Computed values

| Crystal | Symmetry | System | Theory | Result | expt. |
|---|---|---|---|---|---|
| trigermanium tetranitride | I-43d | - | HSE06 | calculated least direct gap 3.46 eV | - |
| TiPdPb | F-43m | temperature: 300 | HSE06 | lattice thermal conductivity in its best direction at 300 K by the Boltzmann equation in HSE06 10.05 W/(m K); mean lattice thermal conductivity with one isotope of each element at 300 K by the Boltzmann equation in HSE06 10.25 W/(m K); share of the heat-carrying phonons' scattering that is by four-phonon collisions at 300 K by the Boltzmann equation in HSE06 8.6 %; free path beyond which half of the heat is carried at 300 K by the Boltzmann equation in HSE06 134.9 nm; lattice thermal conductivity along a at 300 K by the Boltzmann equation in HSE06 10.05 W/(m K); lattice thermal conductivity along b at 300 K by the Boltzmann equation in HSE06 10.05 W/(m K) | - |
| SrPbTi2O6 | I4mm | - | r2SCAN+rVV10 | bulk modulus 136 GPa | - |
| MgCdGe2As4 | I-4 | - | r2SCAN+rVV10 | net magnetic moment 0.00 μB per atom | - |
| Cs2Hg3Se4 | Ibam | - | r2SCAN+rVV10 | volume 32.1 Å³ per atom | - |
| ordered Mg0.75Cd0.25Te | P-4m2 | - | r2SCAN+rVV10 | static dielectric constant 7.9 | - |
| Ca4GeN4 | I-4 | - | r2SCANh | volume 19.2 Å³ per atom | - |
| HfTaAs2 | P-6m2 | (11-23) surface plane | r2SCAN+rVV10 | surface energy 1.99 J/m² | - |
| MgCdI4 | I-4 | - | HSE06 | calculated least direct gap 3.80 eV | - |
| NdCrB4 | Pbam | (2 1 1) surface plane | r2SCAN | surface energy 2.28 J/m² | - |
| RuTe2 | P-31m | - | r2SCAN | density 8.39 g/cm³; energy above competing phases 118 meV/atom; cohesive energy 3.89 eV/atom | RuTe2 (pyrite, Pa-3): density 9.066 g/cm³ |
| CuIn5S8 | F-43m | - | r2SCAN | density 4.81 g/cm³; energy above competing phases -7 meV/atom; cohesive energy 3.56 eV/atom | Cu0.5In2.5S4 (alloy, spinel, Fd-3m): density 4.85 g/cm³ (X-ray density) |
| ZrSnO3 | R-3 | - | HSE06 | calculated band gap 3.49 eV | - |
| Ca2MgPd6 | Fm-3m | - | r2SCAN | formation energy -0.50 eV per atom | - |
| BaPbFeNbO6 | Aem2 | - | r2SCAN+U | volume 13.2 Å³ per atom | - |
| PaTa2B3O12 | P-1 | (110) surface | r2SCAN | surface energy 0.71 J/m² | - |